First-principles data

crystal	space group	case	functional	two-pitch best-focus delta of the mask [nm]	image contrast of the mask's dense lines [%]
MnIr2Al3	P-3m1	gap: HSE06	Meep, on r2SCAN	6.1	99.0
W2ReC3	P-62c	gap: HSE06	Meep, on r2SCAN	5.4	97.4
Nb5SiBi2	#140	gap: HSE06	Meep, on r2SCAN	6.6	93.8
CaYOs4	P63mc	gap: HSE06	Meep, on PBEsol	9.5	93.3
LaPtO	#63	gap: HSE06	Meep, on r2SCAN	6.0	98.6